cesium cadmium chromium bromide (Cs₂CdCrBr₆) in I4/mmm by r²SCAN+U+rVV10 => mean atomic volume 32.1 Å3/atom
sodium lead uranium sulfide (Na₃Pb₂US₆) in C2/m by hybrid DFT (HSE06) => calculated VBM–CBM gap 2.24 eV
NbNi12Ge3 in P4/mmm by DFT (r2SCAN) => number of 4p electrons per germanium atom in filled states 3.1, occupied Ge 4p band center relative to the Fermi level -5.10 eV
intermetallic ZrMo₂Mn₉ in Cm by DFT (r2SCAN) => average QTAIM charge of Zr 1.46 e, average QTAIM charge of Mo 0.14 e, average QTAIM charge of Mn -0.19 e
calcium magnesium arsenide (CaMg₅As₄) in P3̄m1 by hybrid DFT (HSE06) => calculated VBM–CBM gap 1.67 eV
NiPdSi in P-62m by DFT (r2SCAN) => ε2 at 3 eV excluding the intraband (Drude) term 14, ε2 at 5 eV excluding the intraband (Drude) term 7.4
BaVOF₄ in Fdd2 by r²SCAN+U => number of 2p electrons per fluorine atom in filled states 5.7, F 2p-band center vs. VBM (occupied states) -4.48 eV
Cu2MgSe2 in Pnnm by DFT (r2SCAN) => average QTAIM charge of Cu 0.27 e, average QTAIM charge of Mg 1.68 e, average QTAIM charge of Se -1.11 e
intermetallic Ni₃Cu₃Al₂ in Pmmm by DFT (r2SCAN) => plasma frequency ωp 4.61 eV, Fermi-surface rms average of vF 5.55 ×10⁵ m/s, figure of merit ρ0λ 14.0 ×10⁻¹⁶ Ω m², minimum plasma energy ħω_p 3.59 eV, ħω_p (max) 5.19 eV, figure of merit ρλ along the optimal transport axis 11.3 ×10⁻¹⁶ Ω m²
Ca2AgGa7 in P4mm by DFT (r2SCAN) => C_abs/V of a small sphere in water (400–700 nm) 10 μm²/μm³, C_abs/V of a small sphere in water (700–1350 nm) 4.5 μm²/μm³
Sr2Pb2SmCu3O8 in P4/mmm by r²SCAN+U => Sr-site Vzz -1.68 ×10²¹ V/m², EFG asymmetry (Sr) 0.00, magnitude of the Sr quadrupole coupling constant 12.4 MHz, highest zero-field quadrupole resonance frequency of the Sr nuclei 2.06 MHz, Pb-site Vzz -63.6 ×10²¹ V/m², EFG asymmetry (Pb) 0.00
FeCo2Pt3 in Cmmm by DFT (r2SCAN) => Fe 3d PDOS at EF (states/eV/Fe atom) 0.60, Co 3d PDOS at EF (states/eV/Co atom) 0.71, Pt 5d PDOS at EF (states/eV/Pt atom) 0.23